r2SCAN+rVV10 predicts that Hg5N4 (C2/m) has a nearest-neighbour spacing d(N–N) of 1.10 Å and a nearest-neighbour spacing d(Hg–Hg) of 3.12 Å.
r2SCAN+rVV10 gives monoclinic Br2F10Si (P21/c) a Si–F nearest-neighbor distance of 1.64 Å and a Br–F nearest-neighbor distance of 1.75 Å.
DFT (r2SCAN) predicts that SrCu4In2 (I4/mcm) has a nearest-neighbour spacing d(Cu–Cu) of 2.49 Å, a Cu–In nearest-neighbor distance of 2.64 Å and a Sr–Cu nearest-neighbor distance of 3.28 Å.
DFT (r2SCAN) gives orthorhombic ordered BaGa1.5Al2.5 (Ibam) a Ga–Al nearest-neighbor distance of 2.66 Å and a Ba–Ga nearest-neighbor distance of 3.43 Å.
DFT (r2SCAN) predicts that NiAs-type IrSb has an Ir–Sb nearest-neighbor distance of 2.71 Å.
r2SCAN+rVV10 gives orthorhombic AgCeRbSe3 (Cmcm) an Ag–Se nearest-neighbor distance of 2.59 Å, a Ce–Se nearest-neighbor distance of 2.88 Å and a Rb–Se nearest-neighbor distance of 3.41 Å.
DFT (r2SCAN) gives monoclinic FeMo2Ni6 (C2/m) a nearest-neighbour spacing d(Ni–Ni) of 2.50 Å, a Mo–Ni nearest-neighbor distance of 2.51 Å and a Mo–Fe nearest-neighbor distance of 2.53 Å.
DFT (r2SCAN) gives TiNbAu4 (P4/mmm) a Ti–Au nearest-neighbor distance of 2.80 Å and a Nb–Au nearest-neighbor distance of 2.87 Å.